Computed values

yttrium chloride (YCl3) [C2/m], isolated sheet, 1 monolayer
functional: LDA
CBM depth below vacuum: 3.7 eV

LiOH [P4/nmm], sheet, 1 layer
functional: PBE+D3(BJ)
CBM depth below vacuum: 1.2 eV

SnGe2S3Se3 [P31m], isolated sheet, 2-layer
functional: r²SCAN+rVV10
remark: doubtful
CBM depth below vacuum: 5.4 eV

TaNbO5 [P21/m], (010) surface, 5.8 Å film
functional: HSE06@PBE
CBM depth below vacuum: 3.1 eV

In2SeS [P-3m1], isolated sheet, 2-layer
functional: PBE+D3
CBM depth below vacuum: 4.8 eV

rock-salt CaO [Fm-3m], (001) surface, 19.4 Å film
functional: HSE06@PBE
CBM depth below vacuum: 1.0 eV
experiment: CaO (Fm-3m): electron affinity 0.8 eV (approximate)

In2BrI [Amm2], sheet, 2 layers
functional: HSE06@PBE
remark: doubtful
CBM depth below vacuum: 3.0 eV

lead selenide (PbSe) [Cmcm], isolated sheet, 4-layer
functional: PBEsol
CBM depth below vacuum: 3.7 eV
experiment: PbSe (Fm-3m): electron affinity 4.2 eV

BiSnSbTe4 [R3m], isolated sheet, 2-layer
functional: LDA
remark: doubtful
CBM depth below vacuum: 4.5 eV

(100)-oriented AgLi3Cl3Br surface [I4mm], d_slab = 5.2 Å
functional: PBE
CBM depth below vacuum: 3.1 eV

(100)-oriented α-cristobalite germanium dioxide surface, d_slab = 10.0 Å
functional: PBE
CBM depth below vacuum: 5.4 eV

Sn3GeO4 [P21], sheet, 2 layers
functional: revTPSS
remark: doubtful
CBM depth below vacuum: 2.9 eV

GaAlWO6 (gallium aluminum tungsten oxide) [P-421m], (100) slab, d_slab = 6.9 Å
functional: PBE0@PBE
CBM depth below vacuum: 4.8 eV

mercury selenide (HgSe), slab model of the (110) surface, ca. 9 Å thick, outermost selenium exchanged for sulfur
functional: LAK
CBM depth below vacuum: 4.8 eV

(11-20)-oriented hexagonal cadmium sulfide surface, d_slab = 10.5 Å
functional: PBE
CBM depth below vacuum: 4.4 eV
experiment: CdS (P63mc): electron affinity 4.5 eV (n-type)

ScTlSe2 (scandium thallium selenide) [R-3m], (11-20) slab, d_slab = 3.9 Å
functional: PBE
CBM depth below vacuum: 3.5 eV